1. HfNi2Si2 (Fmmm): GGA-PBEsol vt (polycrystal) 3.123 km s⁻¹, Debye temperature derived from elastic moduli 439.3 K
2. triclinic CuAgCdSnSTe3 (P1): PET-OMat-S (machine-learned potential) vt (polycrystal) 1.663 km s⁻¹, Debye temperature derived from elastic moduli 178.4 K
3. tetragonal ZnNi2In (P4/mmm): r²SCAN vt (polycrystal) 2.322 km s⁻¹, Debye temperature derived from elastic moduli 327.1 K
4. rhombohedral PbLaZnNbO6 (R3): r²SCAN vt (polycrystal) 2.531 km s⁻¹, Debye temperature derived from elastic moduli 358.2 K
5. orthorhombic Nb3W3Mo3MnFe2 (Imm2): SevenNet-0 (machine-learned potential) vt (polycrystal) 1.872 km s⁻¹, Debye temperature derived from elastic moduli 254.5 K
6. orthorhombic SnZn3Se2Te2 (Amm2): LDA vt (polycrystal) 1.940 km s⁻¹, Debye temperature derived from elastic moduli 217.9 K
7. tetragonal ordered Sn0.1Si0.9 (I-4): GFN1-xTB (tight binding) vt (polycrystal) 3.998 km s⁻¹, Debye temperature derived from elastic moduli 468.6 K
8. orthorhombic ordered AlP0.25As0.75 (Pmm2): GGA-PBEsol vt (polycrystal) 3.475 km s⁻¹, Debye temperature derived from elastic moduli 409.6 K
9. orthorhombic ordered Ge0.7Sn0.3 (Imm2): GGA-PBEsol vt (polycrystal) 2.480 km s⁻¹, Debye temperature derived from elastic moduli 275.8 K
10. tetragonal PdPt4Ag4 (I4/mmm): GGA-PBEsol vt (polycrystal) 1.940 km s⁻¹, Debye temperature derived from elastic moduli 260.7 K
11. ScLaSi2 (Amm2): HSE vt (polycrystal) 3.303 km s⁻¹, Debye temperature derived from elastic moduli 388.9 K
12. monoclinic ordered Hg0.25Zn0.25Cd0.5S0.25Se0.75 (Cm): Stillinger-Weber (force field) vt (polycrystal) 2.186 km s⁻¹, Debye temperature derived from elastic moduli 245.9 K
13. Ba4Sb3AsO14 (C2/m): GGA-PBEsol vt (polycrystal) 3.376 km s⁻¹, Debye temperature derived from elastic moduli 460.8 K
14. trigonal SrFeIrSe6 (P312): GGA-PBEsol vt (polycrystal) 1.667 km s⁻¹, Debye temperature derived from elastic moduli 198.0 K
15. Sr6Bi3IBr2 (C2/m): PET-OMat-S (machine-learned potential) vt (polycrystal) 1.474 km s⁻¹, Debye temperature derived from elastic moduli 142.6 K
16. Hf3NbRu2 (I-4m2): GGA-PBEsol vt (polycrystal) 2.426 km s⁻¹, Debye temperature derived from elastic moduli 310.9 K
17. cubic Nb3VFe4Sb4 (P-43m): PET-OMat-S (machine-learned potential) vt (polycrystal) 3.139 km s⁻¹, Debye temperature derived from elastic moduli 402.4 K
18. orthorhombic BeZn2S3 (Imm2): GGA-PBEsol vt (polycrystal) 3.365 km s⁻¹, Debye temperature derived from elastic moduli 431.1 K
19. Na2SnZrSe2S2 (P2/m): GGA-PBEsol vt (polycrystal) 2.506 km s⁻¹, Debye temperature derived from elastic moduli 291.0 K
20. Cu2MgSiSe2Te2 (C2): GGA-PBEsol vt (polycrystal) 2.093 km s⁻¹, Debye temperature derived from elastic moduli 241.6 K
21. triclinic ordered Sn0.75Ge0.25S2 (P1): PET-MAD-S 1.6 (machine-learned potential) vt (polycrystal) 1.441 km s⁻¹, Debye temperature derived from elastic moduli 156.7 K
22. ZrScInAl (I4/mmm): PET-MAD-S 1.6 (machine-learned potential) vt (polycrystal) 2.864 km s⁻¹, Debye temperature derived from elastic moduli 345.9 K
23. monoclinic Cs2Rb2TlBr5 (C2): HSE vt (polycrystal) 1.222 km s⁻¹, Debye temperature derived from elastic moduli 114.3 K
24. tetragonal AlB4N5 (I-4): BEEF-vdW vt (polycrystal) 8.813 km s⁻¹, Debye temperature derived from elastic moduli 1525 K
25. NaAlSnTeSe3 (P1): PET-OMat-S (machine-learned potential) vt (polycrystal) 1.465 km s⁻¹, Debye temperature derived from elastic moduli 151.8 K
26. orthorhombic ordered K0.75Rb0.25ClF (Amm2): HSE03 vt (polycrystal) 1.639 km s⁻¹, Debye temperature derived from elastic moduli 191.2 K
27. monoclinic Hf6Al3CN2 (C2/m): GGA-PBEsol vt (polycrystal) 3.069 km s⁻¹, Debye temperature derived from elastic moduli 404.4 K
28. Sc2AlN3 (P21/m): GGA-PBEsol vt (polycrystal) 6.016 km s⁻¹, Debye temperature derived from elastic moduli 911.4 K
29. tetragonal MnFe2Co3 (P4/mmm): HSE vt (polycrystal) 3.816 km s⁻¹, Debye temperature derived from elastic moduli 547.2 K
30. monoclinic Ga2AlP2Sb (Cm): LDA vt (polycrystal) 3.166 km s⁻¹, Debye temperature derived from elastic moduli 371.9 K
31. Hf3VC4 (Pm-3m): GGA-PBEsol vt (polycrystal) 4.070 km s⁻¹, Debye temperature derived from elastic moduli 594.2 K
32. monoclinic Cd3InGa2Sb3S3 (Cm): GGA-PBEsol vt (polycrystal) 2.059 km s⁻¹, Debye temperature derived from elastic moduli 226.9 K